{"compound": "ordered Al0.125Ga0.875P0.875Sb0.125", "space_group": "Cm", "method": "SevenNet-0 (machine-learned potential)", "bulk modulus K [GPa]": 71}
{"compound": "ordered In0.5Ga0.5Se", "space_group": "P4/nbm", "method": "DFT-LDA", "remark": "doubtful: it includes the strain energy of another functional's geometry", "ΔHf [eV per atom]": -0.4}
{"compound": "L10 FePt", "space_group": "P4/mmm", "system": "(110) surface, 5.7 Å film", "method": "GGA-PBEsol", "magnetization M [μ_B/atom]": 1.8}
{"compound": "Tl2O", "space_group": "R-3m", "system": "sheet, 3 layers", "method": "HSE03", "computed energy band gap [eV]": 1.1}
{"compound": "Li2FeCl4", "space_group": "Cmmm", "system": "neutral Cl antisite on the Li site, 28-atom host supercell, chemical potentials taken from the elemental phases", "method": "GGA-PBE", "remark": "doubtful: it includes the strain energy of another functional's geometry", "ΔEf [eV]": 4.0}
{"compound": "orthorhombic-I HfO2", "system": "(001) surface, d_slab = 15.1 Å", "method": "GGA-PBE", "electron affinity [eV]": 3.8, "experimental value": "HfO2 (phase not stated): electron affinity = 2.7 eV"}
{"compound": "P-AuBr", "system": "sheet, 1 ML", "method": "DFT-LDA", "computed lowest direct bandgap [eV]": 1.864}
{"compound": "Sn3Ge5", "space_group": "R3m", "system": "neutral F interstitial, 32-atom cell, Ge-rich", "method": "PET-MAD-S 1.6 (machine-learned potential)", "ΔEf [eV]": -2.2}